Calculated properties

| compound | space group | system | functional | density of states within about 0.4 eV of the Fermi level [states/eV per atom] |
|---|---|---|---|---|
| Ru3PtPd2Si3 | Pm | Zn substituting for Pt, 1 in 4 | BEEF-vdW | 0.707 |